Calculated properties

According to PBEsol ΔSCF on r²SCAN+rVV10 geometries, an F atom (in F4H2NW; bonded to W) of the adsorbed product of the step N-WF5* + NH3 → N-WF4(NH2)* + HF (earlier: WF6 binds at N-H and loses F as HF) on β-Si3N4(0001) with 6.0 NH2 and 6.0 NH per nm² (coverage 0.67 per nm²) (remark: not checked against measurements; the product may have lower forms) has a core-level F 1s binding-energy shift (relative to F bonded to W in gaseous WF6) of -5.92 eV.
At the harmonic transition-state theory on RPBE//rev-vdW-DF2 level, cyclo[CH(SiH)CHCHCHCH](ads) → Cp(ads) + SiH(ads) on the Si-terminated (111) surface of C54-TiSi2 shows a log10 of the forward rate constant in s⁻¹ (200 °C) of 5.5, a log10 of the forward rate constant in s⁻¹ (300 °C) of 6.7 and a log10 of the forward rate constant in s⁻¹ (400 °C) of 7.6.
At the HSE06 level, wurtzite-phase Al0.67Sc0.33N in which phosphorus occupies 4.17% of the anion positions (cell and ions relaxed to zero stress, one Al32Sc16P2N46 SQS cell, single ferroelectric domain) (remark: not checked against measurements) shows a piezoelectric constant e33 of 2.12 C/m², a piezoelectric constant e31 of -0.61 C/m², a piezoelectric constant e15 of -0.24 C/m² and a piezoelectric constant e31,f of a clamped film of -1.72 C/m².
According to r²SCAN, LaPdSn (space group Pnma, No. 62) (relaxed using the r2SCAN functional, b the shortest axis and c the longest) has a ballistic conductance per area (across the (001) plane) of 0.301 ×10¹⁵ S/m², a ballistic conductance per area (across the (100) plane) of 0.321 ×10¹⁵ S/m², a ballistic conductance per area (across the (010) plane) of 0.450 ×10¹⁵ S/m², a ballistic conductance per area (across the (110) plane) of 0.412 ×10¹⁵ S/m², a ballistic conductance per area (across the (101) plane) of 0.326 ×10¹⁵ S/m² and a ballistic conductance per area (across the (011) plane) of 0.426 ×10¹⁵ S/m².
According to PBEsol ΔSCF on r²SCAN geometries, As replacing Si in alpha-quartz SiO2 (space group P3221, No. 154) (charge +1, atom: O with 1 As at 1.68 Å and 1 Si at 1.68 Å, 1.7 Å from the defect) (remark: such values missed their lab check) has a core-level O 1s binding-energy shift (relative to the perfect crystal) of 1.96 eV.
According to r²SCAN, cleavage on the (100) plane of Rh (space group Fm-3m) (cut between atomic planes 1.90 Å apart) has a rigid separation energy (at a rigid opening of 1.05 Å) of 3.091 J/m², a rigid separation energy (at a rigid opening of 1.4 Å) of 3.915 J/m², a rigid separation energy (at a rigid opening of 1.9 Å) of 4.671 J/m², a rigid separation energy (at a rigid opening of 2.6 Å) of 5.169 J/m², a rigid separation energy (at a rigid opening of 3.6 Å) of 5.385 J/m² and a rigid separation energy (rigidly separated, far apart) of 5.440 J/m².
At the r²SCAN + SOC level, HfRuGe (space group P-62m, No. 189) (DFT-r2SCAN optimised crystal structure) shows a product ρλ of resistivity and mean free path (constant mean free path, along a) of 56.6 ×10⁻¹⁶ Ω m², a product ρλ of resistivity and mean free path (constant mean free path, along c) of 7.13 ×10⁻¹⁶ Ω m² and a product ρλ of resistivity and mean free path (constant mean free path, from the conductivity's mean over directions) of 17.1 ×10⁻¹⁶ Ω m².
At the r²SCAN+rVV10 level, MoO2Cl2 adsorbed on a full inhibitor layer of trichloro(propyl)silane (bound by Si(nPr)Cl3 → SiC3H7* + 3 Cl*; 2.0 per nm²) on clean Mo(110) (supercell area of 1.54 nm²) (remark: it binds more strongly between the inhibitors) shows a shortest distance from the molecule's Mo to an inhibitor's Cl of 3.69 Å, a height of the precursor's Mo above the undisturbed layer's top heavy atom of -0.4 Å and a net Bader charge of the adsorbed molecule of -0.19 e.
At the r²SCAN level, polar orthorhombic (Pca2_1) ZrO2, La on 6.25% of cation sites, Ti on 3.12% of cation sites, compensating O vacancies on 1.56% of O sites (no applied stress, one quasirandom Zr29La2TiO63 supercell, single-domain homogeneous reversal, Pbcm-mediated, O crossing from one side of the cation planes to the other) (remark: not checked against measurements) shows a switching barrier of 129.3 meV per formula unit, an energy of the reversed state relative to the start, with the dopants left in place of 6.1 meV per formula unit and a spontaneous polarization (half the charge switched along c) of 69.3 μC/cm².
According to ωB97X-D3(BJ), the gas-phase reaction Si(CH3)3(NHSi(CH3)3) + SiH3NHSiH3 → Si(CH3)3(N(SiH3)2) + Si(CH3)3(NH2) (second reactant: a molecular model of an imide bridge; surface modeled: silicon nitride) has an activation entropy at 298 K and 1 bar (from separated reactants, singlet path) of -227.2 J/(mol K) and a zero-point contribution to the activation enthalpy (from separated reactants, singlet path) of 13.1 kJ/mol.
According to ωB97M-V//ωB97X-D3(BJ), gaseous SbO⁻ (anion of: antimony monoxide) has a ground-state spin multiplicity of 3.
According to HSE06 on r²SCAN+rVV10 geometries, rock-salt MgO with 4 Be for Mg in 16 formula units (one quasi-random cell, (001) film clamped to the lattice of TiN, space group P1) (remark: not checked against measurements) has a calculated band gap of 6.3 eV.